Simulation summary

Within r2SCAN, Ga3Au2MgCa2 (Cm, no. 8) is found to have a worst-axis ρ_0λ of 25.2 ×10⁻¹⁶ Ω m².

Within r2SCAN, RuWV2 (Fm-3m, no. 225) is found to have an absorption cross section per particle volume (C_abs/V) for a small sphere immersed in water, 400 to 700 nm of 8.0 μm²/μm³ and an absorption cross section per particle volume (C_abs/V) for a small sphere immersed in water, 700 to 1350 nm of 3.1 μm²/μm³.

Within r2SCAN, InCoFe2N (P4/mmm, no. 123) is found to have a worst-axis ρ_0λ of 27.9 ×10⁻¹⁶ Ω m² and a current spin polarisation P of 35 %.

AgRh5Y2B2 (P4/mbm, no. 127) was studied in r2SCAN, where its magnitude of the B quadrupole coupling constant equals 0.451 MHz and its highest ν_NQR(B) equals 0.237 MHz.

Ta3C2P (P63/mmc, no. 194) was studied in r2SCAN, where its Ta 5d PDOS at E_F (states/eV/Ta atom) equals 0.51, its C 2p PDOS at E_F (states/eV/C atom) equals 0.13 and its P 3p PDOS at E_F (states/eV/P atom) equals 0.16.

Within r2SCAN, V4Mo5 (C2/m) is found to have a L* of 82, a redness (a*) of -1, a CIE b* of 2 and a metric chroma C*_ab of 2.

GaZn4Ba2 (P21/m, no. 11) was studied in r2SCAN, where its worst-axis ρ_0λ equals 37.2 ×10⁻¹⁶ Ω m².

Within r2SCAN, AuNi2Sc6 (Immm, no. 71) is found to have an imaginary part of the interband dielectric function at 3 eV of 11 and an imaginary part of the interband dielectric function at 5 eV of 5.5.

SnP2O7 (P21/c, no. 14) was studied in r2SCAN, where its second-order elastic constant C11 equals 55.9 GPa, its second-order elastic constant C12 equals 23.2 GPa, its second-order elastic constant C13 equals 21.8 GPa, its second-order elastic constant C22 equals 126 GPa, its second-order elastic constant C23 equals 33.7 GPa and its second-order elastic constant C33 equals 105 GPa.

Within r2SCAN, Ni8AlGe2 (Immm) is found to have a DOS(E_F) of 0.51 per eV per atom.

C12H10O2 (P-1, no. 2) was studied in r2SCAN+rVV10, where its energy above the ground-state hull equals 189 meV/atom, its crystal binding energy relative to isolated atoms equals 5.22 eV atom⁻¹ and its crystal density equals 1.51 g/cc.

Within r2SCAN+rVV10, Np2CsS5 (Immm, no. 71) is found to have an energy above the ground-state hull of 57 meV/atom, a crystal binding energy relative to isolated atoms of 4.90 eV atom⁻¹, a crystal density of 6.24 g/cc and a spin-orbit-corrected formation energy per atom of -1.646 eV atom⁻¹.

Within r2SCAN, Ti3TaSn2 (P-3m1) is found to have a DOS at the Fermi level (SOC included) of 0.56 per eV per atom.

Within HSE06, Nb3Te2Se4 (P3m1, no. 156) is found to have a theoretical E_gap of 0.00 eV.

Rh2LaSb (R-3m, no. 166) was studied in r2SCAN, where its average volume per atom equals 21.7 Å³ per atom.

SnPd9V2 (P4/mmm, no. 123) was studied in r2SCAN, where its electron occupation of the 3d subshell per vanadium atom equals 3.6, its DOS-weighted average of E − E_F over occupied V 3d states equals -1.96 eV, its electron occupation of the 4d subshell per palladium atom equals 9.3, its DOS-weighted average of E − E_F over occupied Pd 4d states equals -3.06 eV, its electron occupation of the 5s subshell per tin atom equals 1.4 and its DOS-weighted average of E − E_F over occupied Sn 5s states equals -7.79 eV.

Within r2SCAN+rVV10, AuY5Te4 (I4/m, no. 87) is found to have a second-order elastic constant C16 of 16.0 GPa.

Ti2IBr2Cl (Pmn21, no. 31) was studied in r2SCAN+U+rVV10, where its density of states effective mass of holes equals 12 m_e, its effective density of states in the valence band at 300 K equals 1e+21 cm^-3 and its E(VB) − E(VB−1) in the spin channel of the valence-band maximum equals 0.00 eV.

MnPd2Au9 (P4/mmm) was studied in r2SCAN, where its μ_0M equals 0.27 T and its electron spin polarisation at ε_F equals -9 %.

Within r2SCAN shifted to the HSE06 gap, tetragonal SnF2 is found to have an absorption threshold for vertical transitions at α = 1 μm⁻¹ of 4.91 eV, a theoretical E_onset − E_g of 0.71 eV, an absorption threshold for vertical transitions at α = 10 μm⁻¹ of 4.94 eV, a direct contribution to the absorption coefficient at 589 nm of 0.00 per μm and a η_max of an ideal 0.5 μm thick solar cell (direct transitions only) of 0.0 %.

C11H13NO (P21, no. 4) was studied in r2SCAN+rVV10, where its electron DOS effective mass equals 11 m_e, its electron effective density of states (Nc) at 300 K equals 9.2e+20 cm^-3, its energy of the next conduction band above the lowest one equals 0.00 eV, its hole effective mass equals 6.0 m_e, its density of states effective mass of holes equals 5.5 m_e and its effective density of states in the valence band at 300 K equals 3.2e+20 cm^-3.

Within r2SCAN+rVV10, Sb8Se9S3 (P-1, no. 2) is found to have an average Bader volume of Sb of 23.6 Å^3, an average Bader volume of Se of 30.4 Å^3 and an average Bader volume of S of 27.2 Å^3.

PmPr2Rb3S6 (C2/m, no. 12) was studied in HSE06 (remark: 4f levels left out), where its theoretical direct band gap equals 3.42 eV.

Ni2AgIO6 (R3, no. 146) was studied in r2SCAN+U, where its average volume per atom equals 11.6 Å³ per atom.